DFT results

Compound	Symmetry	Functional	Result
MnIrO4	Cmmm	r2SCAN+U	plasma frequency 1.99 eV; rms Fermi velocity 2.72 ×10⁵ m/s; resistivity times mean free path 38.6 ×10⁻¹⁶ Ω m²; lowest plasma frequency 1.16 eV; highest plasma frequency 2.53 eV; resistivity times mean free path along best axis 25.3 ×10⁻¹⁶ Ω m²
Ag2TeSe2S	#9	r2SCAN+rVV10	mean electron effective mass 0.42 m_e
Cs2PbCuCl5	#36	r2SCAN+rVV10	mean Bader basin volume (Cs) 35.9 Å³; mean Bader basin volume (Pb) 24.7 Å³; mean Bader basin volume (Cu) 17.9 Å³; mean Bader basin volume (Cl) 32.1 Å³
MgPd4Sb	#12	r2SCAN meta-GGA	resistivity times mean free path along worst axis 13.8 ×10⁻¹⁶ Ω m²